indium-doped AlN, hexagonal BN-like polymorph with planarity enforced, 33.3% cation-site doping (epitaxially strained to the (0001) plane of the wurtzite phase at -3% biaxial strain, single Al$_{32}$In$_{16}$N$_{48}$ SQS) was studied in PBEsol (remark: not checked against measurements), where its energy relative to the wurtzite film equals 655.8 meV per formula unit. Within rev-vdW-DF2, the fragmentation of cyclo[C(CH$_{2}$CH$_{3}$)(SiI$_{2}$)CHCHCHCH] into ethylcyclopentadienyl and SiI$_{2}$ (all species adsorbed) on the Ru/Si-terminated (110) plane of RuSi in its CsCl-type phase is found to have a C-Si distance in the transition state (breaking bond) of 2.99 Å, a magnitude of the transition state's imaginary frequency (rigid slab) of 109 cm-1, a net Bader charge on the adsorbate in the transition state of -0.06 e and a zero-point correction to the forward barrier of -0.05 eV.